Ti3NbO8 [No. 65]
functional: DFT-HSE06
theoretical E_g: 0.00 eV

BiGaO2S [No. 99]
functional: DFT-PBEsol
theoretical lowest direct band-gap energy E_dir: 2.212 eV

Ca2FeN2 [No. 12]
functional: DFT-PBEsol
remark: not the ground state
theoretical E_g: 0.00 eV

MgWCo4Ga2 [No. 123]
functional: vdW-DF-cx
magnetic moment: 0.27 μ_B/atom

C6H4F4Br2As2 [P-1]
functional: r²SCAN+D3(BJ)-ATM
m_e*: 2.22 mₑ

LuBiK2F8 [No. 123]
functional: SevenNet-0 (machine-learned potential)
remark: without LO-TO splitting
ω_max(Γ): 424 cm⁻¹

Ag7Cu [No. 166]
functional: DFT (LDA)
density of states within about 0.2 eV of the Fermi energy: 0.266 states/eV per atom

scheelite YNbO4
functional: DFT (LDA)
m_e*: 2.03 mₑ

MgCdHg2Se4 [Pmm2]
functional: r²SCAN+D3(BJ)
average volume per atom: 28.1 Å³/atom

Pb2MgReO6 [No. 225]
functional: PET-OMat-S (machine-learned potential)
average volume per atom: 13.0 Å³/atom

Ge7C3 [No. 8]
functional: DFT-r2SCAN
average volume per atom: 16.0 Å³/atom

Na4CdAs2 [No. 166], +2.4% equibiaxial strain in (0001), other strain components zero
functional: GW (G0W0@r²SCAN)
theoretical lowest direct band-gap energy E_dir: 1.528 eV